Calculated properties

* CdTe incorporating 20% MgTe and 10^20.6 lithium atoms per cm³, grown at 1000 °C with anion share 1 under a hydrogen pressure of 10^0 bar and subsequently heat-treated at 600 °C: VASP (PBEsol) log10 of the holes per cm³ 19.97, acceptor level 0.0813 eV, log10 of the compensating charge per cm³ 19.86, log10 of the solubility per cm³ 21.43, supersaturation -0.136 eV